| compound | system | method | remark | removal energy (at the easiest site found, with any ligands taken from the surface) [eV] |
|---|---|---|---|---|
| initially bare RuAl(110), after adsorbing 16.0 Br per nm² | removal of one surface atom as AlBr3(g), 1.00 nm² cell | rev-vdW-DF2//r2SCAN+rVV10 | not checked against measurements; a rebuilt layer, which a real surface needn't reach; an upper bound; r2SCAN+rVV10's magnetism here may be an artefact | 0.82 |